Simulation summary

compound & symmetry & method & shortest interatomic distance d$_{min}$ [angstrom] \\
\hline
PdNiSi$_2$ & P2$_1$/m, #11 & PBE & 2.292 \\
PtNiGeSi & P2$_1$, #4 & PBE & 2.398 \\
InAl$_4$P$_3$As$_2$ & Cm, #8 & PBE & 2.392 \\
Te$_5$Se & C2, #5 & PBEsol & 2.697 \\
HfSnS4 & P21 & PBEsol & 2.453 \\
monoclinic zirconium oxide & - & PBE & 2.060 \\
FePdSi2 & P21 & PBE & 2.321 \\
GaAlS3 & C2/m & PBE & 2.282 \\
aluminium tantalate & C2/m, #12 & PBEsol & 1.813 \\
La$_2$ScInO$_6$ & P2$_1$/c, #14 & PBE & 2.122 \\
zirconium titanate & P2$_1$/m, #11 & r2SCAN & 1.790 \\
PtPdGe$_2$ & P2$_1$/m, #11 & PBEsol & 2.482 \\
Pd2Ni3 & C2/m & PBEsol & 2.488 \\
InGaAl2Sb4 (indium gallium aluminum antimonide) & #8 & r2SCAN & 2.641 \\
WMoGe2Si2 & C2/m & PBEsol & 2.620 \\
TiVSi$_4$ & P2/c, #13 & PBE & 2.465 \\